compound  symmetry  case  method  remark  result
Zr4CN3  P-1  C_N[0] center (site 3 of 3), 32-site supercell  r2SCAN+D3(BJ)-ATM  -  density of states within about 0.4 eV of the Fermi level 0.268 states/eV per atom
MnAsSe4  C2/m  -  PBEsol+DMFT  -  largest lasting moment of a d shell in the paramagnet 2.925 μB; largest instantaneous moment of a d shell 3.218 μB
Cd4SSe3  C2/m  Vac_S[0] center, 32-site supercell  r2SCAN meta-GGA  -  density of states within about 0.4 eV of the Fermi level 0.110 states/eV per atom
CdZnS2  P3m1  Vac_Cd[0] center (site 3 of 3), 36-site supercell  SCAN  doubtful: the moment doesn't fit the electron count, so bands are partly filled on this k-mesh  net spin moment of the cell 0.783 μB; largest spin moment on one atom 0.134 μB